DFT results

compound & symmetry & system & functional & remark & substitutional energy [eV] \\
\hline
hexagonal ZnTe & P6$_{4}$22 & Au$_{\mathrm{Zn}}$, substitution level 1/12 & r²SCAN+rVV10 & doubtful & 1.21 \\